Computed values

Task: estimate the PBEsol result for a Pt atom occupying an Ag lattice site in Mo6CoAg in Pm-3 (sublattice concentration 1/4) (remark: doubtful).
Answer: net spin moment of the cell 4.818 μB